Simulation summary

Calculations on BaBeO2 in I4/mcm with diffusion Monte Carlo on cohesion (with LDA's fixed nodes, against r²SCAN+rVV10) yield a ΔE_coh (DMC − DFT) of -0.27 eV atom⁻¹.

Calculations on cubic perovskite CsCaF3 in Pm-3m with diffusion Monte Carlo on cohesion (with LDA's fixed nodes, against r²SCAN+rVV10) yield a ΔE_coh (DMC − DFT) of -0.11 eV atom⁻¹.

With diffusion Monte Carlo on cohesion (with LDA's fixed nodes, against r²SCAN+rVV10), we obtain for Cl6O4F8 in P-1 a ΔE_coh (DMC − DFT) of -0.35 eV atom⁻¹.

With diffusion Monte Carlo on cohesion (with LDA's fixed nodes, against r²SCAN+rVV10), we obtain for P4Se3 in R3 a ΔE_coh (DMC − DFT) of -0.18 eV atom⁻¹.

Calculations on MgNa2I4 in I-4 with diffusion Monte Carlo on cohesion (with LDA's fixed nodes, against r²SCAN) yield a ΔE_coh (DMC − DFT) of 0.07 eV atom⁻¹.

With diffusion Monte Carlo on cohesion (with LDA's fixed nodes, against r²SCAN), we obtain for Cs2LiScBr6 in Fm-3m a ΔE_coh (DMC − DFT) of 0.06 eV atom⁻¹.

Calculations on cristobalite-type BAsO4 with diffusion Monte Carlo on cohesion (with LDA's fixed nodes, against r²SCAN) yield a ΔE_coh (DMC − DFT) of 0.03 eV atom⁻¹.

With diffusion Monte Carlo on cohesion (with LDA's fixed nodes, against r²SCAN+rVV10), we obtain for cubic BaZrO3 in Pm-3m a ΔE_coh (DMC − DFT) of -0.17 eV atom⁻¹.

Calculations on TeO3 in Pnma with diffusion Monte Carlo on cohesion (with LDA's fixed nodes, against r²SCAN) yield a ΔE_coh (DMC − DFT) of -0.38 eV atom⁻¹.

Calculations on H in P63/mmc with diffusion Monte Carlo on cohesion (with LDA's fixed nodes, against r²SCAN+rVV10) yield a ΔE_coh (DMC − DFT) of 0.04 eV atom⁻¹.

Calculations on Zr2N2S in P-3m1 with diffusion Monte Carlo on cohesion (with LDA's fixed nodes, against r²SCAN) yield a ΔE_coh (DMC − DFT) of 0.12 eV atom⁻¹.

With diffusion Monte Carlo on cohesion (with LDA's fixed nodes, against r²SCAN+rVV10), we obtain for AlBaSiH in P3m1 a ΔE_coh (DMC − DFT) of -0.25 eV atom⁻¹.